formula  space group  functional  remark  result
Sr8AuSb5  I-4  r2SCAN+rVV10 shifted to the HSE06 gap  -  ordinary refractive index at 589 nm 3.64; real part of the refractive index for E ∥ c at 589 nm 3.71
MnV3(PO4)4  Pm  r2SCAN+U shifted to the HSE06 gap  -  refractive index for 589 nm light polarised parallel to the b-axis 1.42; principal index of refraction at λ = 589 nm with vibration direction 8° from c 1.72; refractive index at 589 nm nearly parallel to a* 2.03
Ti8CN4  R-3m  r²SCAN  metallic, and in good metals electrons carry most of the heat  Pugh's ratio B/G 1.88; vl 8.44 km/s; S-wave velocity VS 4.71 km/s; mean sound speed 5.24 km/s; ΘD 688 K; minimum lattice thermal conductivity κ_min 1.9 W/mK
Tl3TaSe2S2  Fmm2  HSE  -  calculated bandgap 2.5 eV